First-principles data

crystal; symmetry; case; functional; remark; result
NO3PSr2; Pnma; (001) surface, terminated by Sr over 2 O; r²SCAN; -; "height of occupied surface states above the valence-band maximum (VBM) 0.14 eV; mean of the two principal surface stresses (tension positive) 0.9 N/m"
CaO6Sr5; C2/m; (111) surface, terminated by Sr2O2 over SrCaO2; r²SCAN; -; "height of occupied surface states above the valence-band maximum (VBM) 0.36 eV; lowest empty surface level below the bottom of the conduction band 0.70 eV; mean of the two principal surface stresses (tension positive) 0.7 N/m"
AgLaO2; P6_3/mmc; (11-20) surface, terminated by AgLaO2 over AgLaO2; r²SCAN; -; "height of occupied surface states above the valence-band maximum (VBM) 0.49 eV; mean of the two principal surface stresses (tension positive) -0.4 N/m"
type-II clathrate Ge; -; (111) surface, terminated by 6 Ge over 3 Ge; r²SCAN; -; "height of occupied surface states above the valence-band maximum (VBM) 0.25 eV; lowest empty surface level below the bottom of the conduction band 0.20 eV; mean of the two principal surface stresses (tension positive) -0.2 N/m"
BaInNdO4; P2_1/c; (10-1) surface, terminated by O over O and BaInO; r²SCAN; 4f levels left out; "height of occupied surface states above the valence-band maximum (VBM) 0.19 eV; lowest empty surface level below the bottom of the conduction band 0.55 eV; mean of the two principal surface stresses (tension positive) -0.7 N/m"
sperrylite (As2Pt); -; (110) surface, terminated by As over Pt2As2; r²SCAN; -; "height of occupied surface states above the valence-band maximum (VBM) 0.13 eV; mean of the two principal surface stresses (tension positive) 0.7 N/m"
UH8C14O6; C2/m; (111) surface, terminated by O over H; r2SCAN+rVV10; -; "height of occupied surface states above the valence-band maximum (VBM) 0.20 eV; mean of the two principal surface stresses (tension positive) 0.0 N/m"
corundum-type Mg4O9Ta2; P-3c1; (10-11) surface, terminated by O (out of 3 O) over Mg (out of Mg2Ta), O (out of 3 O), 2 O (out of 3 O), MgTa (out of Mg2Ta), 2 O (out of 3 O) and Mg2Ta; r²SCAN; -; "height of occupied surface states above the valence-band maximum (VBM) 0.78 eV; mean of the two principal surface stresses (tension positive) -0.4 N/m"
N8Si5Sr2; Pmn2_1; (100) surface, terminated by half a plane of Si2N4 over Sr2Si3N4; r²SCAN; -; "height of occupied surface states above the valence-band maximum (VBM) 0.12 eV; lowest empty surface level below the bottom of the conduction band 0.91 eV; mean of the two principal surface stresses (tension positive) -0.5 N/m"
AlBMgO4; Pnma; (121) surface, terminated by O (out of Mg2BO3) over half a plane of O, 3 O, Mg2BO2 (out of Mg2BO3) and Al4B2O2; r²SCAN; -; "height of occupied surface states above the valence-band maximum (VBM) 1.60 eV; lowest empty surface level below the bottom of the conduction band 1.13 eV; mean of the two principal surface stresses (tension positive) 0.0 N/m"
CoO4S; Cmcm; (110) surface, terminated by half a plane of Co over O; r2SCAN+U; -; "height of occupied surface states above the valence-band maximum (VBM) 0.34 eV; mean of the two principal surface stresses (tension positive) -1.5 N/m"
Sr3Zr2O7; I4/mmm; (100) surface, ending in Sr3Zr2O7 over Sr3Zr2O7; r²SCAN; -; "height of occupied surface states above the valence-band maximum (VBM) 0.34 eV; lowest empty surface level below the bottom of the conduction band 0.18 eV; mean of the two principal surface stresses (tension positive) 1.0 N/m"
I2Na4O; I4/mmm; (210) surface, terminated by I2Na4O over I2Na4O; r²SCAN; -; "height of occupied surface states above the valence-band maximum (VBM) 0.65 eV; lowest empty surface level below the bottom of the conduction band 0.27 eV; mean of the two principal surface stresses (tension positive) 0.1 N/m"
SrTi(PO4)2; C2/c; (311) surface, ending in half a plane of O over half a plane of O and O; r²SCAN; -; "height of occupied surface states above the valence-band maximum (VBM) 0.70 eV; mean of the two principal surface stresses (tension positive) 1.0 N/m"
CdZn3Te4; P-43m; (210) surface, ending in half a plane of Zn over Te; r2SCAN+rVV10; -; "height of occupied surface states above the valence-band maximum (VBM) 0.47 eV; mean of the two principal surface stresses (tension positive) 0.1 N/m"
double perovskite AlCa2O6Ta; -; (10-1) surface, terminated by half a plane of O over half a plane of O, O, Ca2AlTa, O and 2 O; r²SCAN; -; "height of occupied surface states above the valence-band maximum (VBM) 0.52 eV; lowest empty surface level below the bottom of the conduction band 0.13 eV; mean of the two principal surface stresses (tension positive) 1.0 N/m"